Relaxed structures from a DFT study of Ge on Si's site at the C core of the basal 90° Shockley partial in SiC (P63mc)

They can include metastable forms and reference structures, such as a clean host or a free molecule. Learned potentials proposed many of the starting structures, and made any amorphous part.

The defect in the dipole's cell (C448GeSi447), relaxed in r2SCAN:
896
Lattice="19.5304 -20.1947 -1.4829 17.7455 20.1947 1.5496 0 0 12.3107" pbc="T T T"
C 7.011 -2.968 -0.09
Si 5.319 -2.265 -0.105
C 19.103 -17.97 -0.036
Si 20.901 -17.345 -0.036
C 20.984 -15.451 -0.011
C 15.689 -15.425 -0.016
Si 17.463 -14.802 -0.01
Si 22.776 -14.825 -0.004
C 17.499 -12.908 0.012
C 22.815 -12.919 0.023
Si 15.736 -12.277 0.013
Si 21.041 -12.285 0.021
Si 26.388 -12.31 0.047
C 10.429 -10.417 0.023
C 15.736 -10.397 0.033
C 21.052 -10.39 0.04
Si 13.963 -9.78 0.033
Si 19.272 -9.76 0.041
Si 24.619 -9.745 0.05
C 8.648 -7.953 0.004
Si 10.421 -7.36 0.037
C 31.812 -5.316 0.027
Si 6.935 -4.849 -0.036
Si 28.179 -4.574 0.036
C 33.735 -2.811 -0.009
C 28.169 -2.6 0.001
Si 31.967 -2.149 -0.024
C 26.399 -10.393 0.052
C 13.942 -7.902 0.051
C 19.25 -7.863 0.061
C 24.615 -7.829 0.065
C 29.973 -7.823 0.052
Si 15.697 -7.259 0.061
Si 21.022 -7.23 0.067
Si 26.399 -7.176 0.067
C 10.414 -5.512 0.061
C 15.645 -5.376 0.086
C 20.968 -5.338 0.089
C 26.383 -5.254 0.081
Si 12.141 -4.822 0.084
Si 17.393 -4.728 0.091
Si 22.737 -4.692 0.096
C 12.088 -2.937 0.133
C 17.278 -2.835 0.116
C 22.62 -2.798 0.126
Si 15.483 -2.219 0.126
Si 20.793 -2.187 0.12
Si 26.225 -2.074 0.133
C 20.576 -0.303 0.14
Si 18.77 0.323 0.13
Si 10.325 -2.414 0.157
C 15.257 -0.334 0.153
Si 13.431 0.278 0.2
Si 24.047 0.37 0.196
C 25.841 -0.219 0.301
C 9.905 -0.584 0.459
C 8.338 -0.569 1.131
C 29.621 -0.194 1.302
C 4.433 -2.882 1.449
Si 7.894 -2.397 1.443
C 2.919 -0.319 1.416
Si 4.741 0.293 1.373
Si 31.411 0.386 1.423
C 4.938 2.186 1.43
Si 6.775 2.786 1.446
Si 18.244 -17.333 1.505
C 23.656 -15.469 1.532
C 18.328 -15.441 1.526
Si 14.833 -14.777 1.527
Si 20.11 -14.812 1.531
C 14.857 -12.895 1.549
Si 7.766 -7.351 1.536
C 7.779 -5.494 1.518
C 30.998 -2.758 1.528
Si 2.709 -2.216 1.451
Si 34.668 -2.185 1.523
Si 29.208 -2.05 1.499
C 34.878 -0.291 1.487
Si 36.681 0.333 1.499
C 31.586 2.275 1.497
Si 33.36 2.882 1.51
Si 28.166 3.021 1.524
C 6.818 4.69 1.499
C 28.179 4.868 1.54
Si 29.948 5.45 1.538
Si 10.43 10.441 1.544
C 15.799 12.31 1.529
C 21.1 12.283 1.533
Si 17.584 12.931 1.526
Si 22.872 12.887 1.534
Si 12.242 12.976 1.528
C 17.643 14.824 1.504
C 22.908 14.764 1.509
Si 14.099 15.486 1.502
Si 19.434 15.451 1.499
C 19.552 17.348 1.468
Si 17.809 17.995 1.468
C 20.151 -12.913 1.555
C 25.487 -12.94 1.579
Si 13.092 -12.273 1.55
Si 18.383 -12.283 1.555
Si 23.711 -12.292 1.568
C 13.088 -10.407 1.567
C 18.388 -10.394 1.575
C 23.725 -10.387 1.584
Si 11.313 -9.808 1.565
Si 16.613 -9.765 1.576
Si 21.942 -9.753 1.584
Si 27.291 -9.744 1.595
C 11.303 -7.947 1.576
C 16.588 -7.876 1.596
C 21.928 -7.849 1.602
C 27.296 -7.816 1.602
Si 13.054 -7.3 1.592
Si 18.352 -7.243 1.603
Si 23.706 -7.208 1.608
Si 29.079 -7.169 1.59
C 13.02 -5.426 1.62
C 18.295 -5.355 1.626
C 23.665 -5.309 1.628
C 29.092 -5.234 1.577
Si 9.544 -4.922 1.601
Si 14.753 -4.753 1.629
Si 20.054 -4.713 1.632
Si 30.924 -4.659 1.563
Si 25.445 -4.644 1.631
C 10.512 2.087 1.649
C 21.249 2.23 1.647
C 26.43 2.39 1.638
Si 12.305 2.77 1.648
Si 17.701 2.837 1.641
Si 22.987 2.877 1.646
C 12.238 4.674 1.605
C 17.615 4.726 1.612
C 22.921 4.761 1.611
Si 8.627 5.294 1.562
Si 14.021 5.332 1.604
Si 19.379 5.365 1.608
Si 24.663 5.431 1.596
C 8.636 7.225 1.556
C 13.992 7.241 1.579
C 19.339 7.258 1.583
C 24.643 7.301 1.577
C 29.954 7.319 1.558
Si 12.205 7.867 1.57
Si 17.558 7.879 1.579
Si 22.869 7.894 1.579
Si 28.18 7.921 1.562
C 12.207 9.78 1.551
C 17.55 9.771 1.557
C 22.856 9.766 1.562
Si 15.776 10.408 1.551
Si 21.089 10.396 1.555
Si 26.397 10.379 1.565
C 9.56 -3.094 1.666
C 14.653 -2.86 1.662
C 19.934 -2.821 1.656
C 25.351 -2.745 1.669
Si 12.87 -2.261 1.682
Si 18.126 -2.201 1.657
Si 23.486 -2.156 1.67
C 17.921 -0.316 1.671
C 23.219 -0.278 1.721
Si 16.108 0.309 1.683
Si 21.418 0.339 1.683
C 15.938 2.202 1.651
C 12.583 -0.377 1.765
Si 10.712 0.185 1.893
Si 26.623 0.545 1.883
Si 7.499 0.209 2.749
Si 28.832 0.548 2.805
C 5.621 -0.36 2.873
C 19.102 -17.97 3.042
Si 20.9 -17.345 3.042
Si 6.934 -4.854 3.044
C 7.011 -2.981 2.993
Si 5.333 -2.255 2.972
C 32.236 -0.263 2.976
Si 2.066 0.321 2.961
Si 34.035 0.349 3.021
C 7.685 2.109 2.968
C 2.24 2.213 2.982
C 34.205 2.239 3.047
C 29.008 2.395 3.041
Si 4.055 2.828 2.977
Si 30.767 2.943 3.043
Si 5.928 5.34 3.037
C 14.975 14.841 3.044
C 20.287 14.805 3.043
Si 22.068 15.419 3.041
Si 16.778 15.465 3.039
C 16.894 17.363 3.013
C 20.983 -15.45 3.066
C 15.689 -15.425 3.062
Si 17.462 -14.801 3.068
Si 22.775 -14.825 3.074
C 17.499 -12.908 3.09
C 22.814 -12.92 3.1
Si 15.736 -12.276 3.091
Si 21.041 -12.285 3.098
Si 26.389 -12.311 3.124
C 10.429 -10.417 3.101
C 15.736 -10.397 3.11
C 21.052 -10.39 3.118
C 26.399 -10.393 3.13
Si 13.963 -9.78 3.11
Si 19.272 -9.76 3.118
Si 24.619 -9.746 3.128
C 8.648 -7.952 3.082
C 13.942 -7.901 3.129
C 19.25 -7.863 3.138
C 24.615 -7.829 3.143
C 29.973 -7.823 3.129
Si 10.421 -7.359 3.115
Si 15.697 -7.259 3.138
Si 21.022 -7.23 3.144
Si 26.399 -7.175 3.144
C 10.413 -5.511 3.139
C 31.812 -5.316 3.104
Si 28.179 -4.574 3.114
C 33.735 -2.811 3.069
C 28.169 -2.6 3.079
Si 31.967 -2.149 3.053
Si 9.546 2.694 3.139
C 9.528 4.629 3.119
C 14.936 4.71 3.149
C 25.545 4.832 3.136
C 30.812 4.816 3.071
Si 11.321 5.298 3.134
Si 16.71 5.353 3.145
Si 22.03 5.381 3.145
Si 27.3 5.466 3.09
C 11.311 7.222 3.111
C 16.671 7.252 3.121
C 21.996 7.267 3.121
C 27.295 7.326 3.099
Si 9.531 7.869 3.095
Si 14.885 7.873 3.115
Si 20.219 7.883 3.119
Si 25.52 7.912 3.112
C 9.537 9.791 3.084
C 14.882 9.773 3.093
C 20.207 9.767 3.098
C 25.511 9.772 3.105
Si 13.105 10.418 3.087
Si 18.438 10.403 3.092
Si 23.738 10.385 3.098
C 13.126 12.33 3.07
C 18.457 12.299 3.069
C 23.739 12.258 3.078
Si 14.92 12.945 3.065
Si 20.233 12.917 3.067
C 15.645 -5.376 3.163
C 20.968 -5.338 3.166
C 26.383 -5.254 3.159
Si 12.14 -4.821 3.162
Si 17.393 -4.728 3.169
Si 22.737 -4.692 3.174
C 12.085 -2.935 3.21
C 17.278 -2.835 3.194
C 22.62 -2.798 3.204
Si 10.322 -2.41 3.233
Si 15.483 -2.219 3.203
Si 20.793 -2.187 3.198
Si 26.224 -2.074 3.21
C 15.258 -0.334 3.231
C 20.576 -0.303 3.217
Si 18.77 0.323 3.208
C 13.247 2.171 3.2
C 18.605 2.215 3.184
C 23.866 2.26 3.191
Si 15.02 2.818 3.185
Si 20.357 2.851 3.181
Si 25.569 2.97 3.175
C 20.275 4.737 3.151
Si 13.431 0.279 3.277
Si 24.047 0.37 3.274
C 25.841 -0.219 3.379
C 9.902 -0.575 3.53
C 8.312 -0.558 4.179
C 29.62 -0.194 4.379
Si 4.759 0.293 4.442
C 4.437 -2.876 4.524
Si 7.891 -2.392 4.518
Si 2.712 -2.214 4.527
C 2.93 -0.318 4.488
Si 31.41 0.386 4.501
C 4.938 2.184 4.507
Si 6.777 2.77 4.517
C 19.552 17.348 4.546
Si 17.809 17.995 4.547
C 18.002 19.891 4.521
Si 18.244 -17.332 4.583
C 23.657 -15.47 4.609
C 18.328 -15.441 4.603
Si 14.833 -14.777 4.604
Si 20.109 -14.811 4.609
C 14.857 -12.895 4.626
C 20.151 -12.912 4.632
Si 13.092 -12.273 4.628
Si 18.383 -12.283 4.633
Si 23.712 -12.293 4.645
C 13.088 -10.407 4.645
Si 11.313 -9.808 4.643
Si 7.767 -7.352 4.614
C 7.78 -5.496 4.597
Si 30.924 -4.659 4.64
C 30.998 -2.758 4.606
Si 34.668 -2.185 4.601
Si 29.208 -2.05 4.577
C 34.878 -0.291 4.565
Si 36.681 0.333 4.577
C 31.586 2.275 4.574
Si 33.36 2.882 4.587
Si 28.166 3.02 4.602
C 6.82 4.679 4.572
C 28.179 4.868 4.618
Si 8.627 5.289 4.639
Si 29.948 5.45 4.615
C 8.636 7.222 4.633
C 29.954 7.319 4.636
Si 12.204 7.866 4.648
Si 28.18 7.92 4.639
C 12.206 9.779 4.628
C 17.55 9.771 4.634
C 22.856 9.766 4.639
Si 10.43 10.441 4.622
Si 15.776 10.408 4.628
Si 21.088 10.396 4.633
Si 26.397 10.379 4.642
C 15.799 12.31 4.607
C 21.099 12.282 4.611
Si 17.584 12.931 4.604
Si 22.871 12.885 4.612
Si 12.242 12.976 4.606
C 17.643 14.824 4.582
C 22.908 14.761 4.588
Si 14.099 15.486 4.579
Si 19.434 15.451 4.577
C 25.488 -12.943 4.655
C 18.388 -10.394 4.653
C 23.725 -10.387 4.662
Si 16.613 -9.765 4.654
Si 21.942 -9.753 4.661
Si 27.291 -9.744 4.672
C 11.303 -7.947 4.654
C 16.589 -7.876 4.674
C 21.928 -7.85 4.68
C 27.296 -7.816 4.679
Si 13.054 -7.299 4.67
Si 18.352 -7.243 4.68
Si 23.706 -7.208 4.685
Si 29.079 -7.169 4.667
C 13.02 -5.426 4.697
C 18.295 -5.355 4.703
C 23.665 -5.309 4.706
C 29.092 -5.234 4.654
Si 9.543 -4.919 4.679
Si 14.753 -4.753 4.707
Si 20.054 -4.713 4.71
Si 25.445 -4.644 4.709
C 9.558 -3.088 4.743
C 14.653 -2.86 4.739
C 19.935 -2.821 4.734
C 25.351 -2.745 4.747
Si 18.126 -2.201 4.734
Si 23.486 -2.156 4.747
C 17.921 -0.316 4.748
C 10.511 2.085 4.726
C 15.939 2.202 4.729
C 21.249 2.23 4.725
C 26.43 2.39 4.716
Si 12.304 2.769 4.726
Si 17.701 2.837 4.719
Si 22.987 2.877 4.723
C 12.237 4.673 4.683
C 17.615 4.726 4.689
C 22.921 4.761 4.688
Si 14.021 5.332 4.682
Si 19.379 5.365 4.685
Si 24.663 5.431 4.673
C 13.992 7.24 4.657
C 19.339 7.258 4.661
C 24.643 7.301 4.655
Si 17.558 7.879 4.656
Si 22.869 7.894 4.656
Si 12.869 -2.261 4.759
C 12.58 -0.378 4.842
C 23.219 -0.278 4.799
Si 16.108 0.309 4.761
Si 21.418 0.339 4.761
Si 10.708 0.185 4.969
Si 26.623 0.545 4.961
Si 7.493 0.208 5.82
Si 28.832 0.548 5.883
C 5.62 -0.36 5.953
Si 2.072 0.321 6.035
C 7.685 2.107 6.045
C 19.102 -17.97 6.119
Si 20.9 -17.345 6.119
C 20.983 -15.45 6.144
C 15.689 -15.425 6.14
Si 17.462 -14.801 6.146
Si 6.935 -4.854 6.121
C 7.012 -2.98 6.069
C 33.734 -2.811 6.146
Si 5.333 -2.255 6.05
Si 31.967 -2.149 6.131
C 32.236 -0.262 6.053
Si 34.034 0.349 6.098
C 2.24 2.213 6.058
C 34.205 2.239 6.124
C 29.008 2.395 6.119
Si 4.055 2.827 6.054
Si 30.767 2.943 6.121
C 30.812 4.816 6.149
Si 5.93 5.335 6.112
C 13.126 12.33 6.147
C 18.457 12.299 6.147
Si 14.92 12.945 6.143
Si 20.234 12.918 6.145
C 14.975 14.841 6.122
C 20.289 14.807 6.121
Si 22.07 15.421 6.117
Si 16.777 15.465 6.117
C 16.894 17.363 6.091
Si 22.775 -14.826 6.151
C 17.499 -12.908 6.168
C 22.814 -12.92 6.178
Si 15.736 -12.276 6.169
Si 21.041 -12.285 6.176
Si 26.389 -12.311 6.201
C 10.429 -10.417 6.178
C 15.736 -10.397 6.188
C 21.052 -10.39 6.195
C 26.399 -10.393 6.207
Si 13.963 -9.78 6.188
Si 19.272 -9.76 6.196
Si 24.619 -9.746 6.205
C 8.649 -7.953 6.159
C 13.942 -7.902 6.206
C 19.25 -7.863 6.216
C 24.615 -7.829 6.221
C 29.973 -7.823 6.207
Si 10.421 -7.358 6.192
Si 15.697 -7.259 6.216
Si 21.022 -7.23 6.222
Si 26.399 -7.175 6.222
C 10.413 -5.509 6.216
C 15.645 -5.376 6.241
C 20.968 -5.338 6.244
C 26.383 -5.254 6.236
C 31.812 -5.316 6.182
Si 12.14 -4.82 6.239
Si 17.393 -4.728 6.247
Si 28.179 -4.574 6.191
C 28.169 -2.6 6.156
Si 9.545 2.692 6.217
C 9.528 4.627 6.197
C 14.936 4.71 6.227
C 20.275 4.737 6.229
C 25.545 4.832 6.213
Si 11.32 5.297 6.211
Si 16.71 5.353 6.223
Si 22.03 5.381 6.223
Si 27.3 5.466 6.168
C 11.31 7.221 6.189
C 16.671 7.252 6.198
C 21.996 7.267 6.199
C 27.295 7.326 6.177
Si 9.531 7.867 6.173
Si 14.885 7.873 6.192
Si 20.219 7.883 6.196
Si 25.52 7.912 6.189
C 9.537 9.791 6.161
C 14.882 9.773 6.171
C 20.207 9.767 6.175
C 25.511 9.772 6.183
Si 13.105 10.417 6.164
Si 18.438 10.403 6.169
Si 23.738 10.385 6.176
C 23.739 12.258 6.156
Si 22.737 -4.692 6.251
C 12.086 -2.935 6.287
C 17.279 -2.835 6.271
C 22.62 -2.798 6.281
Si 10.322 -2.408 6.31
Si 15.483 -2.219 6.28
Si 20.793 -2.187 6.276
Si 26.224 -2.074 6.288
C 15.257 -0.334 6.308
C 20.576 -0.303 6.295
Si 18.77 0.323 6.286
C 13.246 2.17 6.278
C 18.605 2.215 6.262
C 23.866 2.26 6.269
Si 15.02 2.818 6.262
Si 20.357 2.851 6.258
Si 25.569 2.97 6.253
Si 13.43 0.278 6.354
Si 24.047 0.37 6.352
C 25.841 -0.219 6.457
C 9.901 -0.574 6.604
C 8.313 -0.558 7.245
C 29.62 -0.194 7.457
Si 4.758 0.292 7.521
C 4.436 -2.877 7.601
Si 7.891 -2.392 7.594
Si 2.712 -2.215 7.604
C 2.93 -0.319 7.565
C 34.878 -0.291 7.641
Si 31.41 0.386 7.579
C 4.938 2.184 7.585
Si 6.777 2.77 7.593
C 6.819 4.679 7.649
C 19.553 17.349 7.623
Si 17.81 17.995 7.623
C 18.006 19.891 7.597
Si 18.244 -17.333 7.66
C 23.656 -15.469 7.686
C 18.328 -15.441 7.681
Si 14.833 -14.777 7.682
Si 20.11 -14.812 7.686
C 14.857 -12.895 7.704
C 20.151 -12.913 7.71
C 25.487 -12.939 7.731
Si 13.092 -12.273 7.705
Si 18.383 -12.283 7.711
Si 23.711 -12.292 7.722
C 13.088 -10.407 7.722
C 18.388 -10.394 7.73
C 23.724 -10.387 7.739
Si 11.313 -9.808 7.72
Si 16.613 -9.765 7.731
Si 21.942 -9.753 7.739
Si 27.291 -9.744 7.75
C 11.303 -7.947 7.731
Si 7.767 -7.353 7.692
Si 13.055 -7.3 7.747
Si 29.079 -7.169 7.745
C 7.78 -5.497 7.674
C 29.092 -5.234 7.732
Si 30.924 -4.659 7.718
C 30.998 -2.758 7.684
Si 34.668 -2.185 7.678
Si 29.208 -2.05 7.655
Si 36.68 0.333 7.652
C 31.586 2.275 7.652
Si 33.36 2.882 7.665
Si 28.166 3.02 7.68
C 28.179 4.868 7.695
Si 8.627 5.289 7.717
Si 29.948 5.45 7.693
C 8.636 7.222 7.711
C 13.992 7.24 7.734
C 19.339 7.257 7.738
C 24.643 7.301 7.732
C 29.954 7.319 7.713
Si 12.204 7.865 7.725
Si 17.558 7.879 7.734
Si 22.869 7.894 7.734
Si 28.18 7.92 7.717
C 12.206 9.779 7.706
C 17.55 9.771 7.712
C 22.856 9.765 7.717
Si 10.43 10.44 7.699
Si 15.776 10.408 7.706
Si 21.089 10.396 7.711
Si 26.398 10.379 7.72
C 15.8 12.31 7.685
C 21.1 12.283 7.688
Si 17.584 12.931 7.682
Si 22.871 12.886 7.689
Si 12.242 12.976 7.683
C 17.644 14.824 7.659
C 22.908 14.762 7.665
Si 14.098 15.486 7.657
Si 19.434 15.451 7.654
C 16.588 -7.876 7.751
C 21.928 -7.849 7.758
C 27.296 -7.816 7.757
Si 18.352 -7.243 7.758
Si 23.706 -7.208 7.763
C 13.021 -5.426 7.774
C 18.295 -5.355 7.781
C 23.665 -5.309 7.784
Si 9.543 -4.919 7.756
Si 14.754 -4.753 7.784
Si 20.054 -4.713 7.787
Si 25.445 -4.644 7.787
C 9.559 -3.087 7.822
C 14.655 -2.861 7.816
C 19.934 -2.821 7.812
C 25.351 -2.745 7.824
Si 12.871 -2.262 7.836
Si 18.126 -2.201 7.812
Si 23.486 -2.156 7.825
C 17.921 -0.316 7.826
Si 16.107 0.309 7.838
Si 21.418 0.339 7.838
C 10.511 2.084 7.804
C 15.938 2.202 7.806
C 21.249 2.23 7.802
C 26.43 2.39 7.794
Si 12.304 2.769 7.803
Si 17.701 2.837 7.796
Si 22.987 2.877 7.801
C 12.237 4.672 7.76
C 17.615 4.726 7.767
C 22.921 4.761 7.766
Si 14.021 5.332 7.759
Si 19.379 5.365 7.763
Si 24.663 5.431 7.751
C 12.581 -0.379 7.918
C 23.219 -0.278 7.877
Si 10.711 0.182 8.045
Si 26.623 0.545 8.039
Si 7.492 0.208 8.884
C 5.619 -0.362 9.034
Si 28.832 0.548 8.961
C 7.008 -2.988 9.142
Si 5.332 -2.258 9.129
C 32.236 -0.263 9.131
Si 2.065 0.321 9.11
C 7.684 2.106 9.125
C 2.24 2.213 9.135
Si 4.055 2.827 9.132
C 19.103 -17.97 9.196
Si 20.901 -17.345 9.197
C 20.984 -15.451 9.222
C 15.689 -15.425 9.217
Si 17.463 -14.802 9.223
Si 22.776 -14.825 9.229
C 17.499 -12.908 9.245
Si 15.736 -12.277 9.246
C 8.648 -7.953 9.237
Si 6.933 -4.858 9.197
C 33.735 -2.811 9.224
C 28.169 -2.6 9.234
Si 31.967 -2.149 9.209
Si 34.035 0.349 9.175
C 34.205 2.239 9.202
C 29.008 2.395 9.197
Si 30.767 2.943 9.199
C 30.812 4.816 9.226
Si 5.928 5.341 9.187
Si 27.3 5.466 9.245
Si 9.531 7.868 9.25
C 9.537 9.791 9.238
C 14.882 9.773 9.248
Si 13.105 10.418 9.242
Si 18.438 10.403 9.247
C 13.126 12.33 9.225
C 18.457 12.299 9.224
C 23.739 12.257 9.233
Si 14.92 12.945 9.22
Si 20.234 12.917 9.222
C 14.975 14.841 9.199
C 20.288 14.806 9.198
Si 22.069 15.42 9.194
Si 16.777 15.465 9.194
C 16.893 17.363 9.167
C 22.815 -12.92 9.255
Si 21.041 -12.285 9.254
Si 26.388 -12.31 9.279
C 10.429 -10.417 9.256
C 15.736 -10.397 9.266
C 21.052 -10.39 9.273
C 26.399 -10.393 9.285
Si 13.963 -9.78 9.265
Si 19.272 -9.76 9.274
Si 24.619 -9.745 9.283
C 13.942 -7.902 9.284
C 19.25 -7.863 9.294
C 24.615 -7.829 9.298
C 29.973 -7.823 9.285
Si 10.421 -7.359 9.269
Si 15.697 -7.259 9.293
Si 21.022 -7.23 9.3
Si 26.399 -7.176 9.3
C 10.414 -5.511 9.293
C 15.645 -5.376 9.319
C 20.968 -5.338 9.322
C 26.383 -5.254 9.314
C 31.812 -5.316 9.259
Si 12.142 -4.823 9.317
Si 17.393 -4.728 9.324
Si 22.737 -4.692 9.329
Si 28.179 -4.574 9.269
C 17.278 -2.835 9.349
C 18.605 2.215 9.339
C 23.866 2.26 9.346
Si 9.545 2.692 9.295
Si 15.02 2.818 9.34
Si 20.357 2.851 9.336
Si 25.569 2.97 9.33
C 9.528 4.628 9.275
C 14.936 4.71 9.305
C 20.275 4.737 9.307
C 25.545 4.832 9.291
Si 11.321 5.298 9.289
Si 16.71 5.353 9.301
Si 22.03 5.381 9.301
C 11.31 7.222 9.266
C 16.671 7.252 9.276
C 21.996 7.267 9.277
C 27.295 7.326 9.254
Si 14.885 7.873 9.27
Si 20.219 7.883 9.274
Si 25.52 7.912 9.267
C 20.207 9.767 9.253
C 25.511 9.772 9.26
Si 23.738 10.385 9.253
C 12.092 -2.939 9.365
C 22.62 -2.798 9.359
Si 10.332 -2.414 9.388
Si 15.483 -2.22 9.358
Si 20.793 -2.187 9.353
Si 26.224 -2.074 9.366
C 15.256 -0.334 9.386
C 20.576 -0.303 9.373
Si 13.429 0.277 9.432
Si 18.77 0.323 9.363
Si 24.047 0.37 9.429
C 13.245 2.17 9.355
C 25.841 -0.219 9.534
C 9.913 -0.581 9.678
C 8.348 -0.596 10.259
C 29.621 -0.194 10.535
C 2.917 -0.319 10.637
Si 4.74 0.292 10.593
Si 18.245 -17.333 10.738
C 4.431 -2.882 10.676
Si 7.898 -2.403 10.659
Si 2.709 -2.215 10.68
Si 29.208 -2.05 10.732
C 34.878 -0.291 10.719
Si 36.681 0.333 10.731
Si 31.411 0.386 10.656
C 4.939 2.185 10.664
C 31.586 2.275 10.73
Si 6.776 2.788 10.668
Si 33.36 2.882 10.743
C 6.817 4.692 10.722
C 17.643 14.824 10.737
C 22.907 14.759 10.742
Si 14.099 15.486 10.735
Si 19.433 15.451 10.731
C 19.551 17.348 10.699
Si 17.808 17.995 10.7
C 18.001 19.891 10.672
C 23.657 -15.469 10.764
C 18.328 -15.441 10.759
Si 14.833 -14.777 10.76
Si 20.11 -14.812 10.764
C 14.857 -12.895 10.782
C 20.151 -12.913 10.788
C 25.488 -12.94 10.81
Si 13.092 -12.273 10.783
Si 18.383 -12.283 10.788
Si 23.712 -12.292 10.8
C 13.088 -10.407 10.8
C 18.388 -10.394 10.808
C 23.725 -10.387 10.817
Si 11.313 -9.808 10.798
Si 16.613 -9.765 10.809
Si 21.942 -9.753 10.817
Si 27.291 -9.744 10.828
C 11.303 -7.947 10.809
C 16.588 -7.876 10.829
C 21.928 -7.849 10.835
C 27.296 -7.816 10.835
Si 7.767 -7.351 10.77
Si 13.055 -7.3 10.825
Si 18.352 -7.243 10.836
Si 23.706 -7.208 10.841
Si 29.079 -7.169 10.823
C 7.78 -5.495 10.752
C 29.092 -5.234 10.81
Si 9.545 -4.922 10.833
Si 30.924 -4.659 10.796
C 30.998 -2.758 10.761
Si 34.668 -2.185 10.756
Si 28.166 3.02 10.758
C 12.237 4.673 10.838
C 17.615 4.726 10.845
C 22.921 4.761 10.844
C 28.179 4.868 10.773
Si 8.627 5.294 10.793
Si 14.021 5.332 10.837
Si 19.379 5.365 10.841
Si 24.663 5.431 10.829
Si 29.948 5.45 10.771
C 8.636 7.225 10.788
C 13.992 7.24 10.812
C 19.339 7.258 10.816
C 24.643 7.301 10.81
C 29.954 7.319 10.791
Si 12.205 7.867 10.803
Si 17.558 7.879 10.811
Si 22.869 7.894 10.812
Si 28.18 7.92 10.795
C 12.207 9.78 10.783
C 17.55 9.771 10.79
C 22.856 9.766 10.795
Si 10.43 10.441 10.777
Si 15.776 10.408 10.784
Si 21.088 10.396 10.788
Si 26.397 10.379 10.798
C 15.799 12.31 10.762
C 21.099 12.282 10.766
Si 17.584 12.931 10.759
Si 22.871 12.884 10.766
Si 12.242 12.976 10.761
C 13.021 -5.427 10.852
C 18.295 -5.355 10.859
C 23.665 -5.309 10.861
Si 14.753 -4.753 10.862
Si 20.054 -4.713 10.865
Si 25.445 -4.644 10.864
C 9.565 -3.094 10.897
C 14.654 -2.861 10.895
C 19.934 -2.821 10.889
C 25.351 -2.745 10.902
Si 12.871 -2.263 10.915
Si 18.126 -2.201 10.889
Si 23.486 -2.156 10.903
C 17.921 -0.316 10.904
Si 16.108 0.309 10.916
Si 21.418 0.339 10.916
C 10.509 2.084 10.884
C 15.938 2.202 10.884
C 21.249 2.23 10.88
C 26.43 2.39 10.871
Si 12.304 2.769 10.881
Si 17.701 2.837 10.874
Si 22.987 2.877 10.879
C 12.581 -0.379 10.999
C 23.218 -0.278 10.955
Si 10.711 0.182 11.126
Si 26.623 0.545 11.116
Ge 7.473 0.221 11.958
Si 28.832 0.548 12.038
C 5.542 -0.379 12.113
C 32.236 -0.262 12.209
Si 2.068 0.32 12.191
C 2.24 2.212 12.214
C 7.691 2.185 12.206
Si 4.055 2.827 12.21
C 16.894 17.363 12.245
Si 34.035 0.349 12.253
C 34.205 2.239 12.279
C 29.008 2.395 12.274
Si 30.767 2.943 12.276
C 30.812 4.816 12.304
Si 5.929 5.34 12.267
Si 27.3 5.466 12.323
C 11.312 7.225 12.344
C 27.295 7.326 12.332
Si 9.531 7.87 12.328
Si 14.885 7.873 12.348
Si 25.52 7.912 12.345
C 9.537 9.792 12.316
C 14.882 9.773 12.326
C 20.207 9.767 12.331
C 25.511 9.772 12.338
Si 13.105 10.418 12.32
Si 18.438 10.403 12.325
Si 23.738 10.385 12.331
C 13.126 12.33 12.302
C 18.457 12.299 12.302
C 23.739 12.258 12.311
Si 14.92 12.945 12.298
Si 20.233 12.917 12.3
C 14.975 14.841 12.277
C 20.287 14.805 12.276
Si 22.067 15.418 12.271
Si 16.778 15.465 12.272
C 13.246 2.171 12.433
C 18.605 2.215 12.417
C 23.866 2.26 12.424
Si 9.552 2.711 12.374
Si 15.02 2.818 12.417
Si 20.357 2.851 12.414
Si 25.569 2.97 12.408
C 9.533 4.64 12.352
C 14.936 4.71 12.382
C 20.275 4.737 12.384
C 25.545 4.832 12.369
Si 11.323 5.303 12.367
Si 16.71 5.353 12.378
Si 22.03 5.381 12.378
C 16.671 7.252 12.354
C 21.996 7.267 12.355
Si 20.219 7.883 12.352
C 18.003 19.891 13.752
